Task: estimate the ωB97M-V/SMD//B3LYP-D4 result for aqueous-phase Si–Si bond scission by water (aided by H3PO4) in the SiH2(OH)-SiH3 cluster model of Si (3 further explicit waters, etchant at 1 mol/L, direct path with no adduct) (remark: this method missed its lab check).
Answer: gas-phase electronic part of the Gibbs energy barrier at 25 °C 118.7 kJ/mol, continuum solvation part of the Gibbs energy barrier at 25 °C -62.4 kJ/mol, zero-point part of the Gibbs energy barrier at 25 °C 4.8 kJ/mol, thermal enthalpy part of the Gibbs energy barrier at 25 °C -3.0 kJ/mol and entropic (-TΔS) part of the Gibbs energy barrier at 25 °C 56.3 kJ/mol